First-principles data

According to ωB97M-V//ωB97X-D3(BJ), the gas-phase dissociation BF2Cl → BFCl + F (remark: not checked against measurements) has a bond dissociation energy at 0 K of 7.28 eV.
According to ωB97M-V//ωB97X-D3(BJ), dissociative electron attachment to gas-phase CHFI yielding H⁻ and CFI (remark: not checked against measurements) has a 0 K thermochemical limit for the reaction of 2.56 eV.
According to ωB97M-V//ωB97X-D3(BJ), the gas-phase dissociative electron attachment e⁻ + ZrCl3(OSiMe3) → ZrCl3 + OSiMe3⁻ (remark: not checked against measurements) has a 0 K thermochemical limit for the reaction of 2.87 eV.
According to r2SCAN+rVV10, a lone Al atom on unsupported monolayer 1H-MoS₂ with one S vacancy on the upper face, under 4% in-plane biaxial tension (remark: not checked against measurements) has a top-to-bottom penetration barrier (E_b) from the as-landed adsorbed state of 2.45 eV and a crossing barrier from the lower face to the upper face, with the landed adatom as initial state of 1.63 eV.
At the PBE0-D3(BJ)/SMD//B3LYP-D4 level, the aqueous cleavage of the Si-O bond of SiF3-OAs(OH)2 (a cluster model of arsenic-doped oxide) by water (helped by H3PO4) (3 further explicit waters, etchant at 1 mol/L, associative path) (remark: this method missed its lab check) shows a Δ‡G at 25 °C (greatest increase from the reactants or any preceding local minimum) of 29.0 kJ/mol and a log10 k (Eyring, per bond, k in s⁻¹, 25 °C, 1 M etchant) of 7.7.
According to optB88-vdW//r2SCAN+rVV10, the reaction C6H13S* + H2O → HexSH + OH* at a full inhibitor layer of hexanethiol (bound by HexSH → C6H13S* + ½ H2; 5.7 per nm²) on pristine Ru(0001) (1.57 nm² supercell) (remark: r2SCAN+rVV10 missed its lab check on layers' densities and losses) has a reaction energy from the separated reactants to the adsorbed products of 0.77 eV, a ΔE_rxn (separated reactants → separated products) of 2.72 eV, an E(separated products) − E(separated reactants), with the surface annealed of 2.42 eV and a product desorption energy of 1.94 eV.
According to PBEsol ΔSCF on HSE06 geometries, an O atom (bonded to 2 Si at 1.63 to 1.65 Å with an angle of 132°; 3.3 Å from the defect's centre; 1.7 Å into the amorphous SiO2 from the interface) at an O vacancy (charge 0; 0.4 Å into the Si from the interface) in a stack of SiO2 on Si(001) (model 3) (remark: atoms' shifts narrowly missed their lab check; one small model of the interface) has an O 1s core-level shift with respect to the mean binding energy in the interior of a-SiO₂ without the defect of -0.76 eV, an O 1s binding energy shift due to initial-state effects, relative to the line averaged over the interior of the amorphous SiO₂ before the defect is introduced of 0.08 eV and a screening contribution to the O 1s binding-energy shift with respect to the average inside the a-SiO₂ without the defect of -0.84 eV.
According to HSE06 on r2SCAN geometries, an O atom (bonded to 2 In and 2 Ga at 1.91 to 2.40 Å) in amorphous 4:1:1 indium-gallium-zinc oxide (melt-quench model no. 3, without defects) (remark: such values missed their lab check; a learned potential made the glass) has a NQCC C_Q for ¹⁷O of 2.69 MHz.